{"compound": "gas-phase reaction IrBr → Ir + Br", "method": "PBE0-D3(BJ)", "remark": "not checked against measurements; spin-orbit coupling is treated only roughly", "ΔH_diss(298 K) of the bond [kJ/mol]": 296.6, "reaction entropy ΔS_r (298 K, 1 bar) [J/(mol K)]": 101}
{"compound": "gas-phase reaction BiCl2(OEt) → BiCl2 + OEt", "method": "ωB97M(2)//PBE0-D3(BJ)", "remark": "not checked against measurements", "ΔH_diss(298 K) of the bond [kJ/mol]": 263.1}
{"compound": "gas-phase reaction Sb(iBu)3 → Sb(iBu)2 + iBu", "method": "CCSD(T)//PBE0-D3(BJ)", "ΔH_diss(298 K) of the bond [kJ/mol]": 242.0}
{"compound": "gas-phase reaction SbMe2(SH) → SbMe2 + SH", "method": "PBE0-D3(BJ)", "remark": "not checked against measurements", "ΔH_diss(298 K) of the bond [kJ/mol]": 271.3, "reaction entropy ΔS_r (298 K, 1 bar) [J/(mol K)]": 144}